Calculated properties

formula  space group  system  method  remark  result
reaction Co(tmeda)Cl* + Al(C2H5)3Cl* → Co(tmeda)(C2H5)Cl* + Al(C2H5)2Cl* on Al/Co-terminated CoAl(110)  -  tmeda: tetramethylethylenediamine  r2SCAN+rVV10//rev-vdW-DF2  this method puts whole depositions too far uphill; the energy of spin polarization is rev-vdW-DF2's; the program warned about an electronic state; the slab's lower magnetic state isn't used  reaction energy E_rxn, non-interacting separate adsorbates 0.44 eV
hydroxylated monoclinic HfO2(001), with 7.6 bridging OH per nm²  -  As atom (bonded to 3 H, and to Hf of the surface) of intact adsorbed AsH3, coverage 0.95 per nm²  HSE06 ΔSCF on r2SCAN+rVV10 geometries  its lab check passed, but had no case like this; its calibration, in a metal, may not carry over  As 3d5/2 binding energy (referenced to the vacuum level of the adsorbate-free surface, calibrated to one measured line) 48.21 eV
Hf0.5Zr0.5O2 in the polar orthorhombic (Pca2₁) phase with anion-site N (3.12%) and compensating vacancies on 1.56% of the O sites  -  (111) film, in-plane biaxial strain -2%, a single quasi-random Hf16Zr16O61N2 configuration  r²SCAN  not checked against measurements  a lattice parameter 5.222 Å; lattice parameter b 5.020 Å; c-axis length 5.068 Å
amorphous In-Ga mixed oxide with a molar In-to-Ga ratio of 1:1  -  O atom (bonded to 3 Ga; 3.01 Å from the defect) at an O vacancy holding one H (charge +1; as H on metal; the missing O was bonded to 3 In and 1 Ga; nearest metals Ga at 1.9 Å, In at 2.3 Å, In at 2.6 Å, In at 2.7 Å and Ga at 3.6 Å)  r²SCAN  such values missed their lab check; a learned potential made the glass  ¹⁷O quadrupolar coupling constant C_Q 6.98 MHz; EFG tensor asymmetry 0.18
MoOCl4/CoSi2(111) adsorption system, bare substrate with Si-Co-Si trilayer termination  -  undissociated, 0.91 molecules/nm²  r2SCAN+rVV10  not checked against measurements; partly dissociated, with a bond stretched by over 18%; at best metastable, as a reacted form is lower in r2SCAN+rVV10  adsorption energy, defined as E(adsorbate/surface) − E(surface) − E(free adsorbate) -3.30 eV
Cl-covered Pd(100) at a coverage of 13.2 Cl atoms/nm², starting from the clean surface  -  1.21 nm² slab cell  RPBE//r2SCAN+rVV10  a rebuilt layer, which a real surface needn't reach; its electronic state is in doubt; r2SCAN+rVV10 missed its lab check on level shifts; r2SCAN+rVV10's magnetism here may be an artefact  work function Φ 5.76 eV; work function change relative to the unmodified surface 0.86 eV
α-Al2O3(0001) hydroxylated to 15.3 bridging OH/nm²  -  reaction O-GaMe2* + H2O → O-GaMe(OH)* + CH4 (co-reactant's ligand exchange; following O-H* + GaMe3 → O-GaMe2* + CH4; the grafted Ga is bonded to one O and one OH of the surface), A_cell = 1.37 nm²  rev-vdW-DF2//r2SCAN+rVV10  not checked against measurements  net energy change from isolated reactants to isolated products -0.81 eV; energy of reaction ΔEr at the most favourable site studied (reactants and products both separated) -1.13 eV; energy of reaction with all products still adsorbed, relative to the isolated reactants -1.01 eV; desorption energy of the gas-phase product 0.19 eV
Os (osmium)  P6_3/mmc  Rh impurity  optB86b-vdW on r2SCAN geometries  the same calculation in r2SCAN missed its lab check on differences between solutes  activation energy for vacancy-mediated diffusion at equilibrium, referenced to the most stable site 6.21 eV
HfO2:Sr,Mo (6.25 and 6.25 cat%, respectively) in the monoclinic P21/c phase  -  stress-free, Hf28Sr2Mo2O64 SQS supercell, one configuration  r2SCAN+rVV10  not checked against measurements  tr(ε∞)/3 4.82
Hf0.5Zr0.5O2 (polar orthorhombic, No. 29) doped with Y on 6.25% of cation sites and H on 3.12% of anion sites  -  fully relaxed, one Hf15Zr15Y2O62H2 special quasirandom structure (SQS), single-domain, x_1 along the long axis and x_3 along P, with P referenced to fluorite  HSE06  not checked against measurements  e33 -1.22 C m⁻²; e31 -1.69 C m⁻²; e32 -1.49 C m⁻²; e15 -0.26 C m⁻²; e24 0.54 C m⁻²
SiC  P63mc  interstitial F at the C core of the basal 30° Shockley partial, 4H polytype, Burgers vector 1/3⟨1-100⟩, line along ⟨11-20⟩, glide plane (0001), core structure: glide set, with its core atoms paired along the line, one defect per 12.3 Å of line  HSE06 on r2SCAN geometries  the same calculation in r2SCAN missed its lab check in Si  Eb to the dislocation (Eb > 0 attractive), EF − E_VBM = 0.46 eV 3.33 eV; Eb to the dislocation (Eb > 0 attractive), EF − E_VBM = 2.39 eV 3.58 eV
gaseous TeCl(OiPr)  -  name: chloro(isopropoxo)tellurium  binary-encounter-Bethe (BEB) theory on G0W0 levels//ωB97X-D3(BJ)  not checked against measurements  σ_ion (total, electron impact, 70 eV) 19.0 Å²; σ_ion (total, electron impact, 100 eV) 18.2 Å²; σ_ion (total, electron impact, 200 eV) 14.1 Å²; σ_ion (total, electron impact, 500 eV) 8.16 Å²; σ_ion (total, electron impact, 1000 eV) 4.91 Å²
zinc blende AlN co-doped with 4.17% In and 4.17% Y on the cation sites  -  stress-free, Al44In2Y2N48 SQS supercell, one configuration  r2SCAN+rVV10  not checked against measurements  relative energy with respect to the wurtzite phase 50.4 meV per formula unit
4H-SiC (P63mc) with Pb on 2.78% of the C sites (1.3×10²¹ cm⁻³)  -  periodic array of neutral dopants, site beside 4 Si (hexagonal), at the undoped r2SCAN lattice, site symmetry 3m, no spin-orbit coupling  r²SCAN  not checked against measurements; another form is close in energy, and other methods may prefer it  VBM shift upon doping, with host-core alignment -0.211 eV; Bloch spectral weight of the VB edge 78 %; proportion of the VBM wavefunction residing on Pb 1.2 %; ΔE_CBM (doped minus undoped, host cores aligned) -0.063 eV; Bloch spectral weight of the CB edge 89 %; proportion of the CBM wavefunction residing on Pb 5.6 %
CH3O on Ru(0001) with 2.9 preadsorbed PF3 per nm²  -  slab cell with a surface area of 1.02 nm²  rev-vdW-DF2  -  net QTAIM charge on the adsorbate -0.43 e; Δφ on adsorption -0.39 eV; top harmonic vibrational frequency of the adsorbed species 3031 cm^-1
scandium-doped HfO2 in the polar Pca2_1 phase, Sc on 6.25% of cation sites with compensating V_O on 1.56% of O sites  -  (001) film, biaxial strain ε = 0%, one Hf30Sc2O63 quasirandom cell, lowest-lying unconstrained +P to −P path found, 32 f.u.  r2SCAN+rVV10  -  average volume per cation in the transition-state structure 33.21 Å3; theoretical energy band gap (at the transition state) 4.12 eV
F-terminated Si(100)-(2×1) (one F per dimer atom)  -  etch step (*Si)2(*SiF)SiF + HF(g) → (*Si)2SiF2 + *SiHF (HF breaking the Si-Si dimer bond; biaxially strained by +2%), A_cell = 1.23 nm²  transition-state theory on HSE06-D3(BJ)//r2SCAN+rVV10 with a ωB97M-V cluster correction  r2SCAN+rVV10 missed its lab check on barriers  log₁₀[k(25 °C)/s⁻¹] for reaction from the adsorbed complex -13.4; log₁₀[k(250 °C)/s⁻¹] for reaction from the adsorbed complex -2.3; log₁₀[k(600 °C)/s⁻¹] for reaction from the adsorbed complex 3.5
decomposition of surface-bound N2O to surface-bound NO and N on Ir(111) with 7.8 coadsorbed CO per nm²  -  slab cell with a surface area of 1.03 nm²  rev-vdW-DF2  the barrier may be too high, as the path starts above the reactants' lowest state; the layer rearranges into a higher form than its reference, and a lower one may exist  d(N–N) at the saddle point for the bond being cleaved 2.27 Å; TS imaginary mode frequency with a frozen slab (absolute value) 107 cm^-1; Q_ads^TS (Bader, net) -0.74 e; ZPE correction to Ea,fwd -0.04 eV
AlN (aluminum nitride)  -  Be dopant on an Al site neighboring a Be dopant on an Al site, minimum-energy configuration at every charge state  HSE06  the pair may not be bound; not checked against measurements  E_f(strained) − E_f(unstrained) for q = -2 at EF = E_VBM, hydrostatic ΔV/V0 = -1.5% -155 meV; E_f(strained) − E_f(unstrained) for q = -2 at EF = E_VBM, hydrostatic ΔV/V0 = +1.5% 138 meV; E_form(ε_biax = -2%) − E_form(ε_biax = 0), (001) plane, q = -2, EF = EV 51 meV; E_form(ε_biax = +2%) − E_form(ε_biax = 0), (001) plane, q = -2, EF = EV -164 meV; change in defect formation energy at -1% strain under uniaxial stress along [100] for charge state -2, most favorable orientation, Fermi level at the VBM 20 meV; change in defect formation energy at +1% strain under uniaxial stress along [100] for charge state -2, most favorable orientation, Fermi level at the VBM -35 meV
Ge vacancy with added 4 H near the interface of pseudomorphic Si0.5Ge0.5 on Si(001)  -  distance from interface 1 into the Si0.5Ge0.5: 3.5 Å  HSE06  one site in one model; not checked against measurements  binding energy of 4 H atoms with respect to free atoms, positive for bound, Fermi level at the middle of the Si0.5Ge0.5 band gap 10.87 eV; energy released on binding 4 free H atoms, EF = E_CBM of Si0.5Ge0.5 10.18 eV
amorphous Ga-Zn mixed oxide with a molar Ga-to-Zn ratio of 5:1  -  nearest metal to an H on metal at an O vacancy holding one H (charge +1)  r2SCAN ΔSCF  not checked against measurements; a learned potential made the glass; some sites include a lasting rearrangement of the glass  1σ of the Ga 2p CLS (N = 24 sites with Ga as that atom) 0.29 eV
HfSiO4  I41/amd  Al on Si's site next to P on Si's site, charge +1, spin 1/2, about Cs symmetry  DD-PBE0 on HSE06 geometries  -  total net spin on aluminum atoms -0.01 electrons; total net spin on hafnium atoms -0.02 electrons; total net spin on oxygen atoms 1.02 electrons; total net spin on phosphorus atoms 0.00 electrons; total net spin on silicon atoms 0.00 electrons
CH3C(CH2)O* dissociation to CH2C(CH2)O* + H* at the (111) surface of platinum  -  -  harmonic transition-state theory on rev-vdW-DF2  this method missed its lab check on barriers  decadic logarithm of the forward rate coefficient in s⁻¹ at 200 °C 5.8; decadic logarithm of the forward rate coefficient in s⁻¹ at 300 °C 6.9; decadic logarithm of the forward rate coefficient in s⁻¹ at 400 °C 7.7; base-10 logarithm of the per-site reverse rate constant in s⁻¹ at 300 °C and unit coverages 4.8
amorphous In-Zn oxide (In:Zn = 1:1)  -  O atom (bonded to 3 In; 3.32 Å from the defect) at an O vacancy with one H 2.3 Å away (charge -1; as H on metal; the missing O was bonded to 1 In and 3 Zn; the metals nearest to the vacant site are In at 1.9 Å, Zn at 2.0 Å, Zn at 2.2 Å, Zn at 2.2 Å and In at 3.0 Å)  HSE06 on r2SCAN geometries  such values missed their lab check; a learned potential made the glass; it may ionize in a larger cell; metals trap two of the electrons, and in HSE06 such forms are almost never as stable as charge +1  ¹⁷O quadrupolar coupling constant C_Q 2.93 MHz